Simulation summary

Al1 Ga2 P1 Sb2 (space group No. 44) / DFT-LDA (remark: doubtful: the gap is so narrow that the bands may be crossed or inverted) / calculated E_gap 0.1 eV
Al3 B1 N2 P2 (space group No. 115) / GW (G₀W₀@PBE) / calculated minimum direct energy gap 1.271 eV